Calculations on In-substituted wurtzite Al0.83Sc0.17N (12.5% cation-site substitution) (fully relaxed, single Al34Sc8In6N48 SQS) with r2SCAN yield a longitudinal sound velocity v_33^D of 8.87 km/s.
Calculations on hexagonal wurtzite ZnO with 6.25% oxygen deficiency in the form of uncompensated vacancies (Zn48O45 periodic cell, no epitaxial constraint, relaxed lattice) with r2SCAN (remark: not checked against measurements) yield a longitudinal sound velocity v_33^D of 6.05 km/s.
Calculations on wurtzite AlN co-doped with Zn (16.7% of cation sites) and Hf (16.7% of cation sites) ((0001) film, equibiaxial strain +1%, one SQS realization, cell contents Al32Zn8Hf8N48) with r2SCAN+rVV10 (remark: not checked against measurements) yield a longitudinal sound velocity v_33^D of 7.41 km/s.
With LDA, we obtain for Lu-substituted wurtzite GaN (33.3% cation-site substitution) ((0001) film, equibiaxial strain -3%, one SQS realization, cell contents Ga32Lu16N48) (remark: not checked against measurements) a longitudinal sound velocity v_33^D of 6.03 km/s.
Calculations on wurtzite AlN with Nd on 16.7% of the cation sites (stress-free, one quasi-random Al40Nd8N48 cell) with HSE06 yield a longitudinal sound velocity v_33^D of 8.67 km/s.
Calculations on wurtzite GaN co-doped with Ca (8.33% of cation sites) and Zr (8.33% of cation sites) (fully relaxed, single Ga40Ca4Zr4N48 SQS) with PBEsol (remark: not checked against measurements) yield a longitudinal sound velocity v_33^D of 7.14 km/s.
Calculations on wurtzite GaN with La on 8.33% of the cation sites ((0001) film at +1% biaxial strain, one quasi-random Ga44La4N48 cell) with r2SCAN (remark: not checked against measurements) yield a longitudinal sound velocity v_33^D of 7.35 km/s.
Calculations on O-doped wurtzite Al0.67Sc0.33N with O on 12.5% of anion sites and charge-compensating vacancies on 4.17% of cation sites (fully relaxed, single Al30Sc16N42O6 SQS) with LDA yield a longitudinal sound velocity v_33^D of 8.20 km/s.
Calculations on hexagonal wurtzite ZnO with 4.17% oxygen deficiency in the form of uncompensated vacancies (Zn48O46 periodic cell, no epitaxial constraint, relaxed lattice) with r2SCAN+rVV10 (remark: not checked against measurements) yield a longitudinal sound velocity v_33^D of 6.17 km/s.
Calculations on Sc-substituted wurtzite GaN (41.7% cation-site substitution) ((0001) film, equibiaxial strain +2%, one SQS realization, cell contents Ga28Sc20N48) with r2SCAN (remark: not checked against measurements) yield a longitudinal sound velocity v_33^D of 6.61 km/s.
With r2SCAN+rVV10, we obtain for wurtzite-type GaN containing Ge at 12.5% of cation sites and charge-balancing cation vacancies at 4.17% of cation sites (fully relaxed, single Ga40Ge6N48 SQS) (remark: not checked against measurements) a longitudinal sound velocity v_33^D of 7.94 km/s.
With PBEsol, we obtain for P-doped wurtzite AlN (4.17% anion substitution) (Al48P2N46 periodic cell, no epitaxial constraint, relaxed lattice) a longitudinal sound velocity v_33^D of 10.73 km/s.
Calculations on wurtzite GaN with Zn on 8.33% of the cation sites and Hf on 8.33% of the cation sites (stress-free, one quasi-random Ga40Zn4Hf4N48 cell) with r2SCAN+rVV10 (remark: not checked against measurements) yield a longitudinal sound velocity v_33^D of 7.28 km/s.
Calculations on wurtzite GaN co-doped with Li (12.5% of cation sites) and Ti (25% of cation sites) (fully relaxed, single Ga30Ti12Li6N48 SQS) with HSE06 (remark: not checked against measurements) yield a longitudinal sound velocity v_33^D of 6.88 km/s.
With r2SCAN, we obtain for Y-substituted wurtzite Al0.67Sc0.33N (2.08% cation-site substitution) (fully relaxed, single Al31Sc16YN48 SQS) a longitudinal sound velocity v_33^D of 8.69 km/s.
With LDA, we obtain for wurtzite Al0.67Sc0.33N co-doped with Ca (2.08% of cation sites) and Hf (2.08% of cation sites) (fully relaxed, single Al30Sc16HfCaN48 SQS) a longitudinal sound velocity v_33^D of 8.16 km/s.
With r2SCAN+rVV10, we obtain for La-substituted wurtzite GaN (16.7% cation-site substitution) ((0001) film, equibiaxial strain +3%, one SQS realization, cell contents Ga40La8N48) (remark: not checked against measurements) a longitudinal sound velocity v_33^D of 6.75 km/s.
With LDA, we obtain for wurtzite AlN alloyed with Mg at 4.17% of the metal sites and O at 4.17% of the non-metal sites (fully relaxed, single Al46Mg2N46O2 SQS) a longitudinal sound velocity v_33^D of 10.77 km/s.
Calculations on wurtzite AlN co-doped with Zn (25% of cation sites) and Si (25% of cation sites) (fully relaxed, single Al24Zn12Si12N48 SQS) with r2SCAN yield a longitudinal sound velocity v_33^D of 10.03 km/s.
Calculations on wurtzite AlN co-doped with Li (4.17% of cation sites) and Ti (8.33% of cation sites) (fully relaxed, single Al42Ti4Li2N48 SQS) with LDA yield a longitudinal sound velocity v_33^D of 10.10 km/s.
With LDA, we obtain for Sc-substituted wurtzite AlN (8.33% cation-site substitution) ((0001) film, equibiaxial strain +1%, one SQS realization, cell contents Al44Sc4N48) (remark: not checked against measurements) a longitudinal sound velocity v_33^D of 10.02 km/s.
Calculations on wurtzite GaN with Sc on 25% of the cation sites ((0001) film at +3% biaxial strain, one quasi-random Ga36Sc12N48 cell) with r2SCAN+rVV10 (remark: not checked against measurements) yield a longitudinal sound velocity v_33^D of 6.99 km/s.
With r2SCAN+rVV10, we obtain for wurtzite AlN with Be on 4.17% of the cation sites and Hf on 4.17% of the cation sites (stress-free, one quasi-random Al44Be2Hf2N48 cell) a longitudinal sound velocity v_33^D of 10.20 km/s.
Calculations on wurtzite GaN co-doped with Mg (25% of cation sites) and Ge (25% of cation sites) (fully relaxed, single Ga24Mg12Ge12N48 SQS) with PBEsol (remark: not checked against measurements) yield a longitudinal sound velocity v_33^D of 7.81 km/s.
With PBEsol, we obtain for B-substituted wurtzite GaN (8.33% cation-site substitution) ((0001) film, equibiaxial strain +1%, one SQS realization, cell contents Ga44B4N48) (remark: not checked against measurements) a longitudinal sound velocity v_33^D of 8.04 km/s.
Calculations on Gd-substituted wurtzite GaN (8.33% cation-site substitution) ((0001) film, equibiaxial strain +2%, one SQS realization, cell contents Ga44Gd4N48) with r2SCAN (remark: not checked against measurements) yield a longitudinal sound velocity v_33^D of 7.18 km/s.
With r2SCAN+rVV10, we obtain for In-substituted wurtzite AlN (8.33% cation-site substitution) (fully relaxed, single Al44In4N48 SQS) a longitudinal sound velocity v_33^D of 10.31 km/s.
With r2SCAN, we obtain for wurtzite AlN alloyed with Si at 4.17% of the metal sites and C at 4.17% of the non-metal sites (fully relaxed, single Al46Si2C2N46 SQS) a longitudinal sound velocity v_33^D of 11.20 km/s.
With HSE06, we obtain for AlN (wurtzite, overall cation-site occupancy: Mg 25%, Hf 25%, dopants only in every other basal plane) (Al24Mg12Hf12N48 periodic cell, no epitaxial constraint, relaxed lattice) a longitudinal sound velocity v_33^D of 6.60 km/s.
With HSE06, we obtain for wurtzite ZnO co-doped with Na (4.17% of cation sites) and Ga (4.17% of cation sites) (fully relaxed, single Zn44Na2Ga2O48 SQS) (remark: not checked against measurements) a longitudinal sound velocity v_33^D of 6.37 km/s.
With PBEsol, we obtain for wurtzite AlN with La on 16.7% of the cation sites ((0001) film at -2% biaxial strain, one quasi-random Al40La8N48 cell) (remark: not checked against measurements) a longitudinal sound velocity v_33^D of 8.68 km/s.
Calculations on wurtzite AlN co-doped with Ca (16.7% of cation sites) and Hf (16.7% of cation sites) ((0001) film, equibiaxial strain -3%, one SQS realization, cell contents Al32Ca8Hf8N48) with LDA (remark: not checked against measurements) yield a longitudinal sound velocity v_33^D of 7.74 km/s.